Calculated properties

Tl2Hf2MnF14 (space group C2/m) was studied in PBE+U, where its formation energy equals -3.31 eV per atom. Within PET-OMat-S (machine-learned potential), InSc2BN4 (space group P3m1) is found to have a formation energy of -0.73 eV per atom. Within revPBE, Na2LiNbO4 (space group P-6m2) is found to have a formation energy of -1.81 eV per atom. MgCuO2 (space group P-6m2) was studied in WC (remark: doubtful: it includes the strain energy of another functional's geometry), where its formation energy equals -1.59 eV per atom. LiVTaO4 (space group P4322) was studied in PBE+U, where its formation energy equals -2.80 eV per atom. Within GGA-PBEsol, AlLuTa2O8 (space group P2) is found to have a formation energy of -3.12 eV per atom. ordered Ti0.5Zr0.5N (space group P-6m2) was studied in r2SCAN+SOC, where its formation energy equals -1.80 eV per atom. 3C-SiC (space group F-43m) was studied in r2SCAN meta-GGA (remark: doubtful: it includes the strain energy of another functional's geometry), where its formation energy equals -0.36 eV per atom. Experiment gives it a formation enthalpy of -62.7 kJ/mol, or -0.325 eV/atom (3C, 298 K). KYZn6P5 (space group I4mm) was studied in SevenNet-0 (machine-learned potential), where its formation energy equals -0.39 eV per atom. PtPbCSn (space group P3m1) was studied in GGA-PBEsol (remark: doubtful: it includes the strain energy of another functional's geometry), where its formation energy equals 0.62 eV per atom. PdNi3Si4 (space group Pm) was studied in r2SCAN+rVV10, where its formation energy equals -0.48 eV per atom. Within r2SCAN meta-GGA, BaCaZr2O6 (space group I-42m) is found to have a formation energy of -3.55 eV per atom. Within r2SCAN meta-GGA, ordered Na0.5Li0.5Se (space group P-3m1) is found to have a formation energy of -0.98 eV per atom. RbAlF4 (space group P4/mmm) was studied in PW91 (remark: doubtful: it includes the strain energy of another functional's geometry), where its formation energy equals -3.39 eV per atom. Within GGA-PBE, ordered Ba0.5Ca0.5Zr0.5Ti0.5O3 (space group F-43m) is found to have a formation energy of -3.12 eV per atom. Hg3SeTe2 (space group P-3m1) was studied in GGA-PBEsol, where its formation energy equals -0.07 eV per atom. Hg10SSe8Te (space group Cm) was studied in GGA-PBEsol, where its formation energy equals -0.18 eV per atom. Within SCAN, ordered Ga0.2Al0.8P0.8As0.2 (space group R3m) (remark: doubtful: it includes the strain energy of another functional's geometry) is found to have a formation energy of -0.66 eV per atom. MgB2TiO6 (space group R-3) was studied in SevenNet-0 (machine-learned potential), where its formation energy equals -2.72 eV per atom. ordered GaP0.4As0.4Sb0.2 (space group Imm2) was studied in SevenNet-l3i5+D3(BJ) (machine-learned potential), where its formation energy equals -0.28 eV per atom. Within MACE-MPA-0 (machine-learned potential), TaNb2P3 (space group P-3m1) is found to have a formation energy of -0.56 eV per atom. NaBiTe2 (space group P3m1) was studied in PET-OMat-S (machine-learned potential), where its formation energy equals -0.40 eV per atom. Sc6GaN7 (space group C2/m) was studied in SevenNet-0 (machine-learned potential), where its formation energy equals -1.69 eV per atom. Within GGA-PBE, LuNi4B (space group P6/mmm) is found to have a formation energy of -0.52 eV per atom.